Within HSE06+D3(BJ), C20H12Cl2N4O4 [Cc] (remark: doubtful: the cell isn't fully relaxed) is found to have a formation enthalpy of -0.14 eV/atom.